DFT results

DFT (r2SCAN) run on Li4IrCu (space group P6/mmm) finished: net magnetization = 0.00 μB/atom
DFT (r2SCAN) run on V2BeB5 (space group Cm) finished: net magnetization = 0.00 μB/atom